Simulation summary

MnFe6Ge6 (space group P6/mmm) (-1% uniaxial strain along [11-20]) was studied in r²SCAN, where its magnetic moment equals 1.30 μB/atom.
Fe3B (space group Pnma) (+2% biaxial strain parallel to (010), zero out-of-plane strain) was studied in HSE, where its magnetic moment equals 1.93 μB/atom.